Within r²SCAN+rVV10, a gain peak (mostly the rock of CH3 bonded to N) in the infrared difference spectrum (after less before, reacting groups only, field normal to the surface, 20 cm-1 line width) of the step Zn-O-H* + Hf(NMe2)4 → Zn-O-Hf(NMe2)3* + HNMe2 (earlier: ZnMe2 binds at O-H and loses Me as CH4, then H2O replaces the grafted group's Me with OH, releasing CH4) on α-cristobalite SiO2(101) with 4.9 single silanols per nm² (1.6 nm² cell) (remark: not checked against measurements; the product may have lower forms) is found to have an increase in IIR per cell, reported as one line of the same peak amplitude of 21 km/mol. Within r²SCAN+rVV10, a gain peak (mostly the C-H stretch of CH bonded to two C and Ru) in the infrared difference spectrum (after less before, reacting groups only, field normal to the surface, 20 cm-1 line width) of the step Cu(acac)2 → Cu(acac)* + acac* on clean (0001) surface of ruthenium (1.0 nm² surface cell) (remark: not checked against measurements; the product may have lower forms) is found to have an increase in IIR per cell, reported as one line of the same peak amplitude of 2.5 km/mol.